Simulation summary

Q: What does harmonic transition-state theory on r²SCAN+rVV10//rev-vdW-DF2 give for the reaction Rh(acac)(cod)* → Rh(CH3C(O)CHC(CH2)O)(cod)* + H* on Rh(111) precovered with 4.5 C2H5 per nm² (1.57 nm² cell, acac: acetylacetonate, cod: 1,5-cyclooctadiene) (remark: the same calculation in rev-vdW-DF2 missed its lab check on clean surfaces' barriers; the slab's lower magnetic state isn't used; may be too fast, as any rise to the separated fragments isn't counted)?
A: The log10 of the forward rate constant in s⁻¹ (200 °C) is 5.1, the log10 of the forward rate constant in s⁻¹ (300 °C) is 6.4, the log10 of the forward rate constant in s⁻¹ (400 °C) is 7.3 and the log10 of the reaction probability per collision from the gas (300 °C, if the layer doesn't block it) is -3.3.

Q: What does harmonic transition-state theory on RPBE//rev-vdW-DF2 give for the reaction AlH3(N(CH3)3)* → AlH3* + N(CH3)3* on Ru(0001) precovered with 2.5 acac per nm² (1.59 nm² cell, acac: acetylacetonate) (remark: the barrier may be too high, as the path starts above the reactants' lowest state; only an estimate, as no saddle converged; may be too fast, as any rise to the separated fragments isn't counted)?
A: The log10 of the forward rate constant in s⁻¹ (200 °C) is 2.1, the log10 of the forward rate constant in s⁻¹ (300 °C) is 4.2, the log10 of the forward rate constant in s⁻¹ (400 °C) is 5.7 and the log10 of the reaction probability per collision from the gas (300 °C, if the layer doesn't block it) is -1.1.

Q: What does harmonic transition-state theory on RPBE//rev-vdW-DF2 give for the elementary step BH3(ad) → BH2(ad) + H(ad) on acac-modified Ir(111) (ligand density 1.9 nm⁻²) (1.61 nm² cell, acac: acetylacetonate) (remark: the saddle is mainly another motion than the bond's breaking; further bonds break past the saddle)?
A: The log10 of the forward rate constant in s⁻¹ (200 °C) is 13.0, the log10 of the forward rate constant in s⁻¹ (300 °C) is 13.1, the log10 of the forward rate constant in s⁻¹ (400 °C) is 13.1 and the log10 of the backward rate constant in s⁻¹ (300 °C, per site at unit coverages) is 12.0.

Task: estimate the harmonic transition-state theory on rev-vdW-DF2 result for the reaction MoCp(CO)2(NO)* → MoCp(CO)2* + NO* on Mo(321) precovered with 10.8 NH per nm² (1.67 nm² cell) (remark: this method missed its lab check on clean surfaces' barriers; the surface itself rearranges; an adsorbed state may be short-lived; it may split as it lands; the barrier may be far too high, as the path may not begin at the reactant's lowest pose; only an estimate, as no saddle converged; may be too fast, as any rise to the separated fragments isn't counted).
Answer: log10 of the forward rate constant in s⁻¹ (200 °C) 2.2, log10 of the forward rate constant in s⁻¹ (300 °C) 3.6 and log10 of the forward rate constant in s⁻¹ (400 °C) 4.5

Q: What does harmonic transition-state theory on r²SCAN+rVV10//rev-vdW-DF2 give for Si2Cl6* → SiCl2SiCl3* + Cl* on Br-precovered, Si-terminated tetragonal MoSi2(112) (4.8 Br/nm²) (supercell area of 1.24 nm²) (remark: the same calculation in rev-vdW-DF2 missed its lab check on clean surfaces' barriers; the surface itself rearranges; the layer rearranges into a higher form than its reference, and a lower one may exist; the saddle is mainly another motion than the bond's breaking; may be too fast, as any rise to the separated fragments isn't counted)?
A: The log10 of the forward rate constant in s⁻¹ (200 °C) is -7.1, the log10 of the forward rate constant in s⁻¹ (300 °C) is -3.8, the log10 of the forward rate constant in s⁻¹ (400 °C) is -1.5 and the log10 of the reaction probability per collision from the gas (300 °C, if the layer doesn't block it) is -17.4.

Task: estimate the harmonic transition-state theory on RPBE//rev-vdW-DF2 result for the reaction Hf(MeCp)(NH3)* → Hf(MeCp)* + NH3* on Hf/N-terminated HfN(100).
Answer: log10 of the forward rate constant in s⁻¹ (200 °C) 8.4, log10 of the forward rate constant in s⁻¹ (300 °C) 9.4, log10 of the forward rate constant in s⁻¹ (400 °C) 10.0 and log10 of the backward rate constant in s⁻¹ (300 °C, per site at unit coverages) 3.9

Q: What does harmonic transition-state theory on rev-vdW-DF2 give for decomposition of Si2H6* to SiH3SiH2* + H* on Ni/Si-terminated NiSi(111) preloaded with 1.9 (EtCp)/nm² (supercell area of 1.54 nm²) (remark: this method missed its lab check on clean surfaces' barriers)?
A: The log10 of the forward rate constant in s⁻¹ (200 °C) is 11.1, the log10 of the forward rate constant in s⁻¹ (300 °C) is 11.1, the log10 of the forward rate constant in s⁻¹ (400 °C) is 11.1 and the log10 of the backward rate constant in s⁻¹ (300 °C, per site at unit coverages) is 1.0.